Q: What does DFT-r2SCAN give for BAs:Si (F-43m, [Si] = 1.1×10²¹ cm⁻³, 3.12% of the As sublattice) (periodic charge-neutral doping, pristine r2SCAN lattice constants, SOC not included) (remark: the same calculation in HSE06 missed its lab check)?
A: The Drude effective mass for an equal density of holes in the rigid bands of the undoped host is 0.347 m₀ and the unscreened plasma energy of the undoped host in the rigid-band approximation at the same hole concentration is 2.13 eV.

Task: estimate the ωB97M-V//r²SCAN+rVV10 result for the reaction Hf(C2H5)2* + F* + C2H6(g) → Hf(C2H5)3* + HF(g) at a top Hf atom (originally bonded to 6 F) on HfOF2 (amorphous) (in-plane supercell area: 1.39 nm2) (remark: not checked against measurements; one site of one small amorphous model).
Answer: ligand-uptake reaction energy 2.87 eV